{"compound": "gaseous Hf(NMe2)3(OAc)", "system": "name: (acetato)tris(dimethylamido)hafnium", "method": "G0W0@ωB97X-D3(BJ)//ωB97X-D3(BJ)", "remark": "not checked against measurements", "E_B of occupied level 7 (numbered from the HOMO, degenerate levels grouped) [eV]": 12.0, "E_B of occupied level 8 (numbered from the HOMO, degenerate levels grouped) [eV]": 12.5, "E_B of occupied level 9 (numbered from the HOMO, degenerate levels grouped) [eV]": 12.8, "E_B of occupied level 10 (numbered from the HOMO, degenerate levels grouped) [eV]": 13.5, "E_B of occupied level 11 (numbered from the HOMO, degenerate levels grouped) [eV]": 14.0, "E_B of occupied level 12 (numbered from the HOMO, degenerate levels grouped) [eV]": 14.6}
{"compound": "gaseous Si(OH)", "system": "name: hydroxosilicon", "method": "G0W0@ωB97X-D3(BJ)//ωB97X-D3(BJ)", "remark": "not checked against measurements", "E_B of occupied level 7 (numbered from the HOMO, degenerate levels grouped) [eV]": 19.0, "E_B of occupied level 8 (numbered from the HOMO, degenerate levels grouped) [eV]": 31.9}
{"compound": "gaseous Zr(NMe2)2", "system": "name: bis(dimethylamido)zirconium", "method": "G0W0@ωB97X-D3(BJ)//ωB97X-D3(BJ)", "remark": "not checked against measurements; a ground state's spin is unsure; spin-contaminated", "E_B of occupied level 7 (numbered from the HOMO, degenerate levels grouped) [eV]": 15.1, "E_B of occupied level 8 (numbered from the HOMO, degenerate levels grouped) [eV]": 15.4, "E_B of occupied level 9 (numbered from the HOMO, degenerate levels grouped) [eV]": 15.4, "E_B of occupied level 10 (numbered from the HOMO, degenerate levels grouped) [eV]": 15.9, "E_B of occupied level 11 (numbered from the HOMO, degenerate levels grouped) [eV]": 19.8, "E_B of occupied level 12 (numbered from the HOMO, degenerate levels grouped) [eV]": 22.9}
{"compound": "gaseous MnBr(CO)3", "system": "name: bromotricarbonylmanganese", "method": "G0W0@ωB97X-D3(BJ)//ωB97X-D3(BJ)", "remark": "not checked against measurements", "E_B of occupied level 7 (numbered from the HOMO, degenerate levels grouped) [eV]": 17.2, "E_B of occupied level 8 (numbered from the HOMO, degenerate levels grouped) [eV]": 19.4, "E_B of occupied level 9 (numbered from the HOMO, degenerate levels grouped) [eV]": 20.0, "E_B of occupied level 10 (numbered from the HOMO, degenerate levels grouped) [eV]": 23.4, "E_B of occupied level 11 (numbered from the HOMO, degenerate levels grouped) [eV]": 35.4}
{"compound": "gaseous CoOF", "system": "name: fluorooxocobalt", "method": "G0W0@ωB97X-D3(BJ)//ωB97X-D3(BJ)", "remark": "not checked against measurements", "E_B of occupied level 7 (numbered from the HOMO, degenerate levels grouped) [eV]": 14.7, "E_B of occupied level 8 (numbered from the HOMO, degenerate levels grouped) [eV]": 15.5, "E_B of occupied level 9 (numbered from the HOMO, degenerate levels grouped) [eV]": 15.8, "E_B of occupied level 10 (numbered from the HOMO, degenerate levels grouped) [eV]": 16.4, "E_B of occupied level 11 (numbered from the HOMO, degenerate levels grouped) [eV]": 17.0, "E_B of occupied level 12 (numbered from the HOMO, degenerate levels grouped) [eV]": 27.9}
{"compound": "gaseous Te(iPr)", "system": "name: isopropyltellurium", "method": "G0W0@ωB97X-D3(BJ)//ωB97X-D3(BJ)", "remark": "not checked against measurements; a structure keeps a stray imaginary mode", "E_B of occupied level 7 (numbered from the HOMO, degenerate levels grouped) [eV]": 12.7, "E_B of occupied level 8 (numbered from the HOMO, degenerate levels grouped) [eV]": 14.1, "E_B of occupied level 9 (numbered from the HOMO, degenerate levels grouped) [eV]": 14.5, "E_B of occupied level 10 (numbered from the HOMO, degenerate levels grouped) [eV]": 15.1, "E_B of occupied level 11 (numbered from the HOMO, degenerate levels grouped) [eV]": 15.9, "E_B of occupied level 12 (numbered from the HOMO, degenerate levels grouped) [eV]": 17.8}
{"compound": "gaseous YCl3(OMe2)", "system": "name: trichloro(dimethyl ether)yttrium", "method": "G0W0@ωB97X-D3(BJ)//ωB97X-D3(BJ)", "remark": "not checked against measurements", "E_B of occupied level 7 (numbered from the HOMO, degenerate levels grouped) [eV]": 15.4, "E_B of occupied level 8 (numbered from the HOMO, degenerate levels grouped) [eV]": 15.9, "E_B of occupied level 9 (numbered from the HOMO, degenerate levels grouped) [eV]": 18.1, "E_B of occupied level 10 (numbered from the HOMO, degenerate levels grouped) [eV]": 18.3, "E_B of occupied level 11 (numbered from the HOMO, degenerate levels grouped) [eV]": 23.1, "E_B of occupied level 12 (numbered from the HOMO, degenerate levels grouped) [eV]": 23.5}
{"compound": "gaseous SiF2(NHtBu)", "system": "name: (tert-butylamido)difluorosilicon", "method": "G0W0@ωB97X-D3(BJ)//ωB97X-D3(BJ)", "remark": "not checked against measurements", "E_B of occupied level 7 (numbered from the HOMO, degenerate levels grouped) [eV]": 13.5, "E_B of occupied level 8 (numbered from the HOMO, degenerate levels grouped) [eV]": 13.9, "E_B of occupied level 9 (numbered from the HOMO, degenerate levels grouped) [eV]": 14.3, "E_B of occupied level 10 (numbered from the HOMO, degenerate levels grouped) [eV]": 15.0, "E_B of occupied level 11 (numbered from the HOMO, degenerate levels grouped) [eV]": 15.1, "E_B of occupied level 12 (numbered from the HOMO, degenerate levels grouped) [eV]": 15.2}
{"compound": "gaseous Hf(NH2)2", "system": "name: diamidohafnium", "method": "G0W0@ωB97X-D3(BJ)//ωB97X-D3(BJ)", "remark": "not checked against measurements; the spin-orbit correction may lower a closed shell slightly too much", "E_B of occupied level 7 (numbered from the HOMO, degenerate levels grouped) [eV]": 25.8}
{"compound": "gaseous WF2(NH2)", "system": "name: amidodifluorotungsten", "method": "G0W0@ωB97X-D3(BJ)//ωB97X-D3(BJ)", "remark": "not checked against measurements; a ground state's spin is unsure", "E_B of occupied level 7 (numbered from the HOMO, degenerate levels grouped) [eV]": 15.8, "E_B of occupied level 8 (numbered from the HOMO, degenerate levels grouped) [eV]": 15.8, "E_B of occupied level 9 (numbered from the HOMO, degenerate levels grouped) [eV]": 16.4, "E_B of occupied level 10 (numbered from the HOMO, degenerate levels grouped) [eV]": 17.2, "E_B of occupied level 11 (numbered from the HOMO, degenerate levels grouped) [eV]": 17.5, "E_B of occupied level 12 (numbered from the HOMO, degenerate levels grouped) [eV]": 26.9}
{"compound": "gaseous Ru(CO)4(thf)", "system": "name: tetracarbonyl(tetrahydrofuran)ruthenium", "method": "G0W0@ωB97X-D3(BJ)//ωB97X-D3(BJ)", "remark": "not checked against measurements", "E_B of occupied level 7 (numbered from the HOMO, degenerate levels grouped) [eV]": 13.6, "E_B of occupied level 8 (numbered from the HOMO, degenerate levels grouped) [eV]": 14.5, "E_B of occupied level 9 (numbered from the HOMO, degenerate levels grouped) [eV]": 14.9, "E_B of occupied level 10 (numbered from the HOMO, degenerate levels grouped) [eV]": 15.2, "E_B of occupied level 11 (numbered from the HOMO, degenerate levels grouped) [eV]": 15.4, "E_B of occupied level 12 (numbered from the HOMO, degenerate levels grouped) [eV]": 15.6}
{"compound": "gaseous ZrMeF2", "system": "name: difluoro(methyl)zirconium", "method": "G0W0@ωB97X-D3(BJ)//ωB97X-D3(BJ)", "remark": "not checked against measurements", "E_B of occupied level 7 (numbered from the HOMO, degenerate levels grouped) [eV]": 15.7, "E_B of occupied level 8 (numbered from the HOMO, degenerate levels grouped) [eV]": 21.9, "E_B of occupied level 9 (numbered from the HOMO, degenerate levels grouped) [eV]": 34.1, "E_B of occupied level 10 (numbered from the HOMO, degenerate levels grouped) [eV]": 35.1, "E_B of occupied level 11 (numbered from the HOMO, degenerate levels grouped) [eV]": 37.3, "E_B of occupied level 12 (numbered from the HOMO, degenerate levels grouped) [eV]": 38.2}
{"compound": "gaseous MnCp", "system": "name: (cyclopentadienyl)manganese", "method": "G0W0@ωB97X-D3(BJ)//ωB97X-D3(BJ)", "remark": "not checked against measurements", "E_B of occupied level 7 (numbered from the HOMO, degenerate levels grouped) [eV]": 13.2, "E_B of occupied level 8 (numbered from the HOMO, degenerate levels grouped) [eV]": 13.2, "E_B of occupied level 9 (numbered from the HOMO, degenerate levels grouped) [eV]": 13.4, "E_B of occupied level 10 (numbered from the HOMO, degenerate levels grouped) [eV]": 13.8, "E_B of occupied level 11 (numbered from the HOMO, degenerate levels grouped) [eV]": 14.0, "E_B of occupied level 12 (numbered from the HOMO, degenerate levels grouped) [eV]": 17.6}
{"compound": "gaseous PH2(OSiMe3)", "system": "name: (trimethylsiloxy)phosphine", "method": "G0W0@ωB97X-D3(BJ)//ωB97X-D3(BJ)", "E_B of occupied level 7 (numbered from the HOMO, degenerate levels grouped) [eV]": 13.8, "E_B of occupied level 8 (numbered from the HOMO, degenerate levels grouped) [eV]": 14.2, "E_B of occupied level 9 (numbered from the HOMO, degenerate levels grouped) [eV]": 14.5, "E_B of occupied level 10 (numbered from the HOMO, degenerate levels grouped) [eV]": 14.7, "E_B of occupied level 11 (numbered from the HOMO, degenerate levels grouped) [eV]": 14.9, "E_B of occupied level 12 (numbered from the HOMO, degenerate levels grouped) [eV]": 15.0}
{"compound": "gaseous GeCl3I", "system": "name: trichloroiodogermane", "method": "G0W0@ωB97X-D3(BJ)//ωB97X-D3(BJ)", "E_B of occupied level 7 (numbered from the HOMO, degenerate levels grouped) [eV]": 14.6, "E_B of occupied level 8 (numbered from the HOMO, degenerate levels grouped) [eV]": 18.1}
{"compound": "gaseous VCl3(NMe2)", "system": "name: trichloro(dimethylamido)vanadium", "method": "G0W0@ωB97X-D3(BJ)//ωB97X-D3(BJ)", "remark": "not checked against measurements", "E_B of occupied level 7 (numbered from the HOMO, degenerate levels grouped) [eV]": 12.0, "E_B of occupied level 8 (numbered from the HOMO, degenerate levels grouped) [eV]": 12.4, "E_B of occupied level 9 (numbered from the HOMO, degenerate levels grouped) [eV]": 12.5, "E_B of occupied level 10 (numbered from the HOMO, degenerate levels grouped) [eV]": 12.5, "E_B of occupied level 11 (numbered from the HOMO, degenerate levels grouped) [eV]": 12.8, "E_B of occupied level 12 (numbered from the HOMO, degenerate levels grouped) [eV]": 13.1}
{"compound": "gaseous ZrCpF3", "system": "name: (cyclopentadienyl)trifluorozirconium", "method": "G0W0@ωB97X-D3(BJ)//ωB97X-D3(BJ)", "remark": "not checked against measurements", "E_B of occupied level 7 (numbered from the HOMO, degenerate levels grouped) [eV]": 14.9, "E_B of occupied level 8 (numbered from the HOMO, degenerate levels grouped) [eV]": 15.3, "E_B of occupied level 9 (numbered from the HOMO, degenerate levels grouped) [eV]": 18.4, "E_B of occupied level 10 (numbered from the HOMO, degenerate levels grouped) [eV]": 18.9, "E_B of occupied level 11 (numbered from the HOMO, degenerate levels grouped) [eV]": 23.4, "E_B of occupied level 12 (numbered from the HOMO, degenerate levels grouped) [eV]": 27.9}